First-principles data

crystal; system; functional; remark; energy change from the bare film (per cell, taking up H2O, negative if favorable) [eV]
slab model of the orthorhombic Pca21 HfO2 (011) surface (free-standing, 8 cation layers); c as the polar axis, uptake of 1 H2O per surface plus transfer of 1 H⁺ from the positive to the negative surface, cell area 37 Å²; one-shot HSE06 on r2SCAN+rVV10 orbitals and geometries; "not checked against measurements; rough, as the bare film leaves this phase"; -2.358